We ran r2SCAN on an O atom (bonded to 1 In and 2 Ga; 2.78 Å from the defect) at interstitial H (charge -1; as a hydroxyl; nearest metals Zn at 2.3 Å, In at 2.6 Å, In at 2.7 Å, In at 2.8 Å and Ga at 2.9 Å) in low-density a-InGaZnO$_4$ model with ρ = 4.75 g·cm⁻³ (remark: not checked against measurements; a learned potential made the glass; metals trap two of the electrons, and in HSE06 such forms are almost never as stable as charge +1; includes a lasting rearrangement of the glass; without the cell's charged background, about 0.2 eV higher per unit of positive charge; with the core hole its sign may differ) and found that its initial-state O 1s binding-energy shift (relative to its element's mean in the defect-free film) is 0.38 eV and its initial-state O 1s binding-energy shift (relative to the same atom without the defect) is -0.11 eV.